When Hf2TiS2Se4 (space group P3m1) ((0001) in-plane biaxial strain of -3%) is calculated with rVV10, the lowest zone-center optical phonon frequency (negative if imaginary) is 19.81 cm⁻¹. When Mg3CdO4 (space group Cmmm) is calculated with r²SCAN, the lowest zone-center optical phonon frequency (negative if imaginary) is 157.4 cm⁻¹, the Tr(κ_L)/3 at 300 K is 8.639 W/(m K) and the mean κ_lat of the monoisotopic crystal at T = 300 K is 8.871 W/(m K). We ran MACE-MPA-0 (machine-learned potential) on Ag2CdGeS4 (space group I-4) ((001) in-plane biaxial strain of +1.5%) and found that its lowest zone-center optical phonon frequency (negative if imaginary) is 33.12 cm⁻¹. We ran r2SCAN+D3(BJ) on HfTi2GeO8 (space group Cmm2) and found that its formation enthalpy is -3.0 eV/atom.